Simulation summary

Ba2GaVO6 [Fm-3m] was studied in PBEsol, where its lowest optical-branch frequency at the BZ center (negative for an imaginary mode) equals 134.8 1/cm, its average ε_∞ equals 6.499, its direction-averaged n(0) equals 2.549 and its refractive index difference n_e − n_o equals 0.000.

Within MACE-MPA-0+D3(BJ) (machine-learned potential), SiH3Br (bromosilane) [Cmc2_1] (pressurized to 2 GPa) is found to have a lowest optical-branch frequency at the BZ center (negative for an imaginary mode) of 69.22 1/cm.

Within PET-OMat-S (machine-learned potential), Ag2HgSnS2Se2 [Fmm2] is found to have a lowest optical-branch frequency at the BZ center (negative for an imaginary mode) of 25.32 1/cm, a lattice thermal conductivity at 300 K, averaged over x, y and z of 0.724 W m⁻¹ K⁻¹ and an isotopically pure lattice thermal conductivity κ_pure at 300 K, averaged over x, y and z of 0.726 W m⁻¹ K⁻¹.

ScLaPt2Al2 [P-3m1] was studied in HISS, where its lowest optical-branch frequency at the BZ center (negative for an imaginary mode) equals 68.23 1/cm.

CsKTl2O2 [Cm] was studied in PBEsol, where its lowest optical-branch frequency at the BZ center (negative for an imaginary mode) equals 46.51 1/cm, its average ε_∞ equals 5.139 and its direction-averaged n(0) equals 2.267.

K2LiAgThO4 [Cm] was studied in r2SCAN, where its lowest optical-branch frequency at the BZ center (negative for an imaginary mode) equals 75.73 1/cm.

Within r2SCAN, Si4C3Ge [Pmm2] (pressurized to 3 GPa) is found to have a lowest optical-branch frequency at the BZ center (negative for an imaginary mode) of 150.0 1/cm.

Within rVV10, WMo2S4Te2 [Cm] (uniaxial [010] strain of +2%, laterally clamped) is found to have a lowest optical-branch frequency at the BZ center (negative for an imaginary mode) of 83.34 1/cm.

NiCrF6 [R-3] was studied in PBEsol, where its lowest optical-branch frequency at the BZ center (negative for an imaginary mode) equals 136.6 1/cm.

LiMgPtAs [F-43m] was studied in PET-MAD-S 1.6 (machine-learned potential), where its lowest optical-branch frequency at the BZ center (negative for an imaginary mode) equals 67.08 1/cm.

Y2CuAu [Fm-3m] was studied in HISS, where its lowest optical-branch frequency at the BZ center (negative for an imaginary mode) equals 52.70 1/cm.

MgZn4S5 [I-4] was studied in r2SCAN, where its lowest optical-branch frequency at the BZ center (negative for an imaginary mode) equals 96.45 1/cm, its average ε_∞ equals 5.042, its direction-averaged n(0) equals 2.245 and its refractive index difference n_e − n_o equals -0.001.

Within r2SCAN, Sr2Ta2O7 [Cmcm] (at 15 GPa) is found to have a lowest optical-branch frequency at the BZ center (negative for an imaginary mode) of -106.2 1/cm, an average ε_∞ of 4.257 and a direction-averaged n(0) of 2.063.

LiSr2AgO4 [P4/mmm] (uniaxial strain ∥ [001]: -1.5%) was studied in r2SCAN, where its lowest optical-branch frequency at the BZ center (negative for an imaginary mode) equals 108.0 1/cm.

TiWC [I4_1md] was studied in SevenNet-l3i5 (machine-learned potential) (remark: doubtful: it relaxed to a cell whose proportions differ from the given one's by over 8%), where its lowest optical-branch frequency at the BZ center (negative for an imaginary mode) equals 114.2 1/cm.

RbIO3 (rubidium iodate) [R3m] was studied in r2SCAN, where its lowest optical-branch frequency at the BZ center (negative for an imaginary mode) equals 77.82 1/cm.